Calculated properties

compound, symmetry, method, C_abs/V of a small sphere in water (400–700 nm) [μm²/μm³], C_abs/V of a small sphere in water (700–1350 nm) [μm²/μm³]
Sn2AuPtSr, No. 129, r²SCAN, 27, 6.0
Zn2Pt3, No. 123, r²SCAN, 19, 4.7
Ga2YbH2, No. 164, r²SCAN, 10, 5.8
AgAsSe, No. 4, r²SCAN, 6.8, 1.9